Computed values

[LAK on r2SCAN geometries] InGaZnO4 in the amorphous state, O atom (bonded to 1 In, 1 Ga and 1 Zn; 3.10 Å from the defect) at an O vacancy holding one H (charge -1; as H on metal; the missing O was bonded to 2 In and 2 Zn; nearest metals Zn at 1.8 Å, Zn at 2.0 Å, In at 2.1 Å, In at 2.6 Å and Zn at 3.8 Å) (remark: such values missed their lab check; a learned potential made the glass; it may ionize in a larger cell; metals trap two of the electrons, and in HSE06 such forms are almost never as stable as charge +1): ¹⁷O quadrupolar coupling constant C_Q = 5.58 MHz
[r2SCAN+rVV10//rev-vdW-DF2] C2H4 on Ir(100), lateral cell area: 1.19 nm² (remark: a forced packing, past saturation): mean adsorption energy per adsorbate at 7.6 per nm² (negative values mean binding) = -1.08 eV
[RPBE-D3//r2SCAN+rVV10] Si(OEt)4 adsorbed on chlorinated rutile TiO2(110), with 2.6 terminal Cl and 2.6 bridging Cl per nm², intact molecule, surface coverage 0.87 nm^-2 (remark: not checked against measurements; depends on the slab's thickness): electronic adsorption energy ΔE_ads, exothermic negative = -0.96 eV
[HSE06] HfZrO4 in Pc, F on O's site next to N on O's site, polar orthorhombic phase, Hf and Zr in alternate (001) planes, charge -1, spin 1/2, on the O site with 1 Hf and 2 Zr at a mean 2.11 Å and the O site with 2 Hf and 2 Zr at a mean 2.19 Å, about C1 symmetry, nucleus: Hf with 7 O at 2.05 to 2.26 Å, 3.24 Å from the atom with the most spin: Voronoi spin population of the atom = 0.075 electrons, Np↑ − Np↓ in the atom's PAW sphere = 0.001 electrons, integrated d spin density inside the atomic PAW sphere = 0.060 electrons
[r2SCAN with half a core hole] amorphous In-Ga-Zn oxide (In:Ga:Zn = 2:1:3), O atom (neighbours Ga at 1.85 Å (which has 4 O), Ga at 1.86 Å (5 O), Zn at 1.91 Å (4 O)), defect-free, quenched sample 1, 1 eV broadening, energy scale calibrated to ZnO's measured peak (remark: such values missed their lab check; a learned potential made the glass): O K-edge onset energy (σ = 0.25 Mb) = 532.78 eV, intensity-weighted mean energy of the O K-edge absorption (528–548 eV) = 539.37 eV, location of the 1st of 4 maxima in the O K-edge absorption cross-section = 534.9 eV, energy of the 2nd of 4 peaks in the O K-edge XANES = 536.7 eV, O K-edge XANES peak position (peak 3 of 4) = 540.3 eV, oxygen K-edge absorption peak energy (4th of 4 peaks) = 543.4 eV
[LAK on r2SCAN geometries] amorphous indium-gallium oxide (1:1 In:Ga), O atom (bonded to 1 In and 2 Ga at 1.85 to 2.16 Å), no defects, quench #8 (remark: such values missed their lab check; a learned potential made the glass; the sign means little, as η is near 1): ¹⁷O quadrupolar coupling constant C_Q = -4.35 MHz
[LC-ωPBE-D3(BJ)/SMD//B3LYP-D4] the aqueous cleavage of the Si-H bond of SiH2(SiH3)-H (a cluster model of silicon) by acid hydrolysis with H3O⁺, 3 further explicit waters, etchant at 1 mol/L, direct path with no adduct (remark: this method missed its lab check; a structure keeps a stray imaginary mode; probably too high, as the hydronium must stay beside the bond): ΔG of the product complex vs. separated reactants (25 °C) = 3.3 kJ mol⁻¹
[RPBE//rev-vdW-DF2] CH3NCH2 adsorbed on Si-terminated Mo3Si(110) precovered with 11.8 O per nm², lateral cell area: 1.35 nm² (remark: the same calculation in rev-vdW-DF2 missed its lab check on clean surfaces; the surface itself rearranges; the layer rearranges into a higher form than its reference, and a lower one may exist; the layer has a lower arrangement that the search missed): adsorbate binding energy (negative = attractive) = -1.24 eV
[rev-vdW-DF2//r2SCAN+rVV10] unmodified α-Fe2O3(01-12) surface, reaction Fe(HCOO)* + HCOOH(g) → Fe(HCOO)2* + H* (on O) at a top Fe atom (originally bonded to 5 O), A = 1.35 nm² per surface cell (remark: not checked against measurements; a state may be metastable): reaction energy ΔE for taking up the ligand = -1.11 eV
[r2SCAN ΔSCF on HSE06 geometries] amorphous HfO2 on amorphous In2O3, In atom (bonded to 5 O at 2.07 to 2.43 Å; 2.5 Å from the defect's centre; 3.1 Å into the amorphous In2O3 from the interface) at an O vacancy (charge +2; 1.3 Å into the amorphous In2O3 from the interface) in a stack (remark: atoms' shifts narrowly missed their lab check; one small model of the interface; includes a wider rearrangement of the stack): In 3d CLS vs. mean BE inside defect-free a-In2O3 = 0.55 eV
[LDA] Ca/Ge co-substituted AlN in the layered hexagonal phase, kept flat, with cation-site fractions of 4.17% and 4.17%, respectively, relaxed lattice parameters and positions (zero stress), one Al44Ca2Ge2N48 SQS, no configurational averaging (remark: not checked against measurements): unit-cell parameter a = 3.304 Å, c-axis lattice parameter = 4.150 Å
[PBEsol at r2SCAN's lattice] polar orthorhombic hafnium oxide in Pca2_1, H–O complex (H_i–O_i), charge state -1, 3-fold coordinated O site, C1 symmetry: d(H···O) from the defect H to the closest acceptor it faces = 1.538 Å, O–H bond length at the defect = 1.012 Å
[r2SCAN+rVV10] Fe/NiSi(010) (single adatom, clean surface, Pnma setting with b shortest), with any surface reaction taken into account (remark: this method missed its lab check; it reacts with the surface, and a lower structure may well be missing; the thin slab distorts; the surface is metastable, as it has a lower form): E_bind vs. free atom (> 0 if bound) = 4.73 eV
[PBEsol] perovskite BaTiO3 with 1 Ca for Ba and 1 Hf for Ti in 8 formula units, one quasi-random cell, stress-free (remark: not checked against measurements): energy with respect to 0.875 BaTiO3 + 0.125 CaHfO3 in their perovskite phases = 55.8 meV per formula unit
[transition-state theory on HSE06-D3(BJ)//r2SCAN+rVV10 with a CCSD(T) cluster correction] 2×1-reconstructed Si(001) with all other surface sites terminated by H, reaction C3H7* → H* + C3H6(g) (β-hydride elimination; the group's β H atom goes to the Si atom that bore the alkyl) at the two atoms of one dimer (Si-C3H7 and Si-H), lateral cell size 2.36 nm² (remark: not checked against measurements): base-10 logarithm of the rate constant in s⁻¹ for crossing the activation barrier at 400 °C = -11.3, base-10 logarithm of the rate constant in s⁻¹ for crossing the activation barrier at 600 °C = -5.6, base-10 logarithm of the rate constant in s⁻¹ for crossing the activation barrier at 800 °C = -1.9, base-10 logarithm of the rate constant in s⁻¹ for crossing the activation barrier at 1000 °C = 0.6
[PW6B95-D3(BJ)//ωB97X-D3(BJ)] reactant complex of the gas-phase reaction Hf(MeCp)2(CH3)2 + SiF(OH)(OSiH3)2 → Hf(OSiF(OSiH3)2)(MeCp)2(CH3) + CH4, singlet; second reactant: a molecular model of a silanol beside a fluoride; surface modeled: silica (remark: not checked against measurements): H_rel (298 K, separated reactants as zero) = -34.7 kJ mol⁻¹
[PBEsol on HSE06 geometries] HfO2/SiO2 on Si(110), interstitial H (charge -1; 0.6 Å into the amorphous SiO2 from the SiO2/HfO2 interface nearest the channel's lower face; nearest its centre are H at 0.0 Å, Hf at 2.0 Å and O at 2.2 Å) in a stack (remark: atoms' shifts narrowly missed their lab check; one small model of the interface): change in initial-state O 1s binding energy caused by the defect at one atom 2.8 Å from its centre = -0.55 eV, change in initial-state O 1s binding energy caused by the defect at one atom 2.9 Å from its centre = -0.48 eV, mean initial-state O 1s core-level shift (CLS) in binding energy due to the defect for 2 atoms at 3.1 Å from its centre = -0.26 eV, initial-state contribution to the defect-induced O 1s binding-energy shift ΔEB of an individual atom 3.2 Å from the defect center (algebraically lower of 2 distinct shifts at that distance) = -0.36 eV, defect-induced ΔEB(O 1s) (initial state, one atom 3.2 Å from the defect center, higher of 2 distinct values there) = -0.26 eV, change in initial-state Si 2p binding energy caused by the defect at one atom 3.4 Å from its centre = -0.39 eV
[HSE06 on r2SCAN geometries] amorphous In-Ga-Zn-O (In:Ga:Zn = 4:1:1), O atom (bonded to 2 In and 1 Ga; 2.96 Å from the defect) at an O vacancy holding one H (charge -1; as H on metal; the missing O was bonded to 3 In and 1 Zn; nearest metals In at 1.9 Å, Zn at 2.2 Å, In at 2.3 Å, In at 2.5 Å and Ga at 3.2 Å) (remark: such values missed their lab check; a learned potential made the glass; it may ionize in a larger cell; metals trap two of the electrons, and in HSE06 such forms are almost never as stable as charge +1): ¹⁷O quadrupolar coupling constant C_Q = 5.16 MHz
[HSE06] 3C-silicon carbide in F-43m, Be atom occupying a Si lattice site (Be_Si), 3C polytype, charge -1, spin 1/2, about C3v symmetry, nucleus: Si with 4 C at 1.88 to 1.89 Å, 3.47 Å from the atom with the most spin, mean of 3 alike (remark: the isotropic part lacks core polarization): weakest principal silicon-29 hyperfine coupling = 2.38 MHz, ²⁹Si A-tensor principal component of second-largest magnitude = 3.29 MHz, largest-magnitude principal value of the ²⁹Si hyperfine tensor = 3.48 MHz
[r2SCAN] amorphous In-Ga-Zn-O (In:Ga:Zn = 4:2:3), O atom (bonded to 2 In and 1 Zn; 3.70 Å from the defect) at an O vacancy (charge +2; the missing O was bonded to 4 In; nearest metals In at 2.3 Å, In at 2.5 Å, In at 2.6 Å, Zn at 3.2 Å and In at 3.4 Å) (remark: not checked against measurements; a learned potential made the glass; without the cell's charged background, about 0.2 eV higher per unit of positive charge; with the core hole its sign may differ): O 1s BE shift (initial state only) vs. mean O BE of the defect-free film = -0.92 eV, initial-state contribution to the O 1s binding energy shift, referenced to the same atom with no defect present = 0.28 eV
[r2SCAN+rVV10//rev-vdW-DF2] reaction HfH(cyclo[CCHCHCHCH])(NH)Cl* → HfH(cyclo[CCHCHCHCH])(NH)* + Cl* on Hf/N-terminated HfN(100) (remark: this method puts whole depositions too far uphill): surface reaction energy ΔE, each adsorbate in its own cell = -0.07 eV
[HSE06 on r2SCAN+rVV10 geometries] γ-InSe (R3m) with 6.25 % of the In atoms substituted by Si, i.e. 1.1×10²¹ Si per cm³, bulk layered, fixed cell of the undoped crystal (r2SCAN+rVV10), periodic neutral dopants, upper-half site (along z) with 3 Se and 1 In nearest neighbors, 3m site, SOC excluded (remark: this method missed its lab check; another form is close in energy, and other methods may prefer it): computed doping-induced band gap change between the host-like band edges = -0.342 eV
[r2SCAN+rVV10] pristine Cu(111) surface, reaction OH* → O* + H* (ligand's decomposition on a metal; following H2O → OH* + H), lateral cell area of 0.88 nm²: TS bond length of the O–H bond that is cleaved = 1.50 Å, lower-bound estimate of the transition structure's imaginary frequency = 1122 cm-1
[r2SCAN+rVV10] initially bare monoclinic WO3(001), after adsorbing 0.9 HF per nm², 1.08 nm² cell (remark: from a provisional projection): mean ICOHP per H-F bond, added H with 1 F neighbors = -8.33 eV, ICOBI_avg (H–F) for added H with 1 H–F bonds = 0.56
[RPBE//r2SCAN+rVV10] Ge(100)-(2×1), with one Cl on each dimer atom, etch step (*Ge)GeCl3 + F(g) → *Ge• + GeCl3F(g) (F• breaking the last Ge-Ge back bond; once the site has reacted with 2 Cl2), 1.28 nm² cell (remark: not checked against measurements; includes the strain of a crowded layer): reactant adsorption energy before reaction (negative means binding) = -0.58 eV, ΔE_rxn (separated reactants → separated products) = -6.12 eV, reaction energy with products still adsorbed, relative to the separated reactants = -5.92 eV, desorption energy (E_des) of the gas-phase product = -0.20 eV
[HSE06] beta-gallium oxide in C2/m, Sn–vacancy complex (Sn_Ga–v_Ga), charge 0, spin 1, on the Ga site with 4 O at a mean 1.84 Å and the Ga site with 4 O at a mean 1.84 Å, about C2h symmetry, nucleus: O with 4 Ga at 1.88 to 2.10 Å, 2.77 Å from the atom with the most spin, mean of 4 alike: Np↑ − Np↓ in the atom's PAW sphere = 0.020 electrons
[r2SCAN+rVV10//rev-vdW-DF2] the reaction CH3CH(CH3)OH* → CH3C(CH3)OH* + H* on Rh(111) precovered with 2.5 Me-amd per nm², 1.57 nm² cell, Me-amd: N,N'-dimethylacetamidinate (remark: the same calculation in rev-vdW-DF2 missed its lab check on clean surfaces' barriers; the slab's lower magnetic state isn't used; it binds differently on the clean surface; the clean surface's cell may differ in width): ETS(covered) − ETS(clean), both relative to the gas phase = 0.30 eV
[optB86b-vdW on r2SCAN geometries] TiSi2 in Cmcm, Sn migration by the vacancy mechanism, on Si's site, paired with a vacancy of Si, axes a < c < b (remark: the same calculation in r2SCAN missed its lab check): activation energy for diffusion with a frozen-in vacancy concentration = 0.40 eV
[r2SCAN on HSE06 geometries] HfSiO4 in I41/amd, N on O's site next to Si on Hf's site, charge -2, spin 1/2, about C1 symmetry, nucleus: O with 1 Si at 1.59 Å and 1 Hf at 2.07 Å, 2.81 Å from the atom with the most spin (remark: in a test radical the isotropic part was over 25% off the all-electron value): isotropic ¹⁷O HFCC = -56.1 MHz, anisotropic ¹⁷O hyperfine coupling constant b (A∥ = a + 2b) = -4.09 MHz
[DD-PBE0 on HSE06 geometries] magnesium oxide, Ga–Sc complex (Ga_Mg–Sc_Mg), charge -1, spin 1/2, about C2v symmetry, nucleus: O with 5 Mg at 2.04 to 2.15 Å and 1 Ga at 2.19 Å, 4.54 Å from the atom with the most spin, mean of 2 alike: isotropic ¹⁷O HFCC = 11.4 MHz, anisotropic ¹⁷O hyperfine coupling constant b (A∥ = a + 2b) = 1.05 MHz, ¹⁷O nuclear quadrupole coupling e²Qq/h = -0.64 MHz, Voronoi spin population of the atom = -0.007 electrons
[harmonic transition-state theory on r2SCAN+rVV10//rev-vdW-DF2] the reaction Me-amd* + O* → CH3NC(CH3)NCH2* + OH* on Co(0001), Me-amd: N,N'-dimethylacetamidinate (remark: the same calculation in rev-vdW-DF2 missed its lab check on barriers): common logarithm of the rate constant of the forward reaction in s⁻¹ per site, at 200 °C and unit coverages = 1.5, common logarithm of the rate constant of the forward reaction in s⁻¹ per site, at 300 °C and unit coverages = 3.5, common logarithm of the rate constant of the forward reaction in s⁻¹ per site, at 400 °C and unit coverages = 5.0, log10(k_rev/s⁻¹) at 300 °C, per site at unit coverages = 4.9
[r2SCAN] Pbcn-phase Hf0.75Zr0.25O2 with Ge substituting 3.12% of the cations, relaxed lattice parameters and positions (zero stress), one Hf23Zr8GeO64 SQS, no configurational averaging (remark: not checked against measurements): min(apc, bpc, cpc) = 4.913 Å, length of the middle pseudocubic axis = 5.208 Å, longest cell edge in the pseudocubic setting = 5.716 Å